First-principles data

According to r²SCAN+rVV10, the (101) surface of Sc2SbS [Pnma] has a work function φ of 3.8 eV.
According to DFT (r2SCAN), a Heusler ScPt2Sn(110) slab has a work function φ of 4.2 eV.
According to DFT (r2SCAN), the (111) surface of Ca6Ag2Hg [Immm] has a work function φ of 3.0 eV.
At the DFT (PBEsol) level, an orthorhombic Hf3Re(010) slab [No. 71] shows a work function φ of 4.3 eV.
At the DFT (r2SCAN) level, the (11-3) surface of Sc2Ti3Ge4 [P21/c] shows a work function φ of 3.9 eV.
At the DFT (r2SCAN) level, the (10-1) surface of Y3AgGa3 [C2/m] shows a work function φ of 3.3 eV.
At the DFT (r2SCAN) level, a cubic ErPt7(110) slab [No. 225] shows a work function φ of 4.7 eV.
At the DFT (r2SCAN) level, a tetragonal Pa2Mo(001) slab [No. 139] shows a work function φ of 3.1 eV.
According to DFT (r2SCAN), the (100) surface of Ni3Sn [Pmmn] (no spin) has a work function φ of 4.8 eV.
At the DFT (r2SCAN) level, a tetragonal Ni3Pt4Zn(112) slab [No. 139] shows a work function φ of 4.7 eV.
According to r²SCAN+D4, a hexagonal Hf3Se2(10-12) slab [No. 194] has a work function φ of 3.5 eV.
At the DFT (r2SCAN) level, an orthorhombic YPtGe(201) slab [No. 62] shows a work function φ of 3.6 eV.
According to r²SCAN+rVV10, a monoclinic Ti5N2(21-1) slab [No. 15] has a work function φ of 3.3 eV.
According to DFT (r2SCAN), a tetragonal Zr3Ge(100) slab [No. 86] has a work function φ of 3.5 eV.
At the DFT (r2SCAN) level, an orthorhombic Nb2W(001) slab [No. 69] shows a work function φ of 4.5 eV.
At the DFT (r2SCAN) level, an orthorhombic CeSiO(041) slab [No. 63] shows a work function φ of 3.6 eV.